Computed values

Q: What does RPBE molecular dynamics give for one impact of a neutral 5 eV Cl atom on ML WS₂ (normal incidence, impact parameter 0.49 Å to a topmost S and 1.42 Å to W at 1.6 Å below the top, T = 0 K) (remark: not checked against measurements; one trajectory, not a mean)?
A: The greatest depth of the Cl (below the host's highest atom, negative above it) is -1.34 Å and the greatest recoil energy of any of the slab's atoms is 2.07 eV.